Computed values

We ran DFT-PBE on Ca2BiTaO6 (I4/m) and found that its electron band mass is 0.68 m_e.
We ran DFT-PBE on InNO4 (P3221) (uniaxial [11-20] strain of -1%) and found that its electron band mass is 0.33 m_e.